DFT results

gold bismuth oxide AuBiO2 (C2/m, #12) by PBEsol → G_H 17.32 GPa, Young's modulus (Voigt–Reuss–Hill average) 47.85 GPa, Poisson's ratio (Hill) 0.381, longitudinal sound speed in the polycrystalline material 2.964 km s⁻¹, polycrystalline transverse sound velocity 1.300 km s⁻¹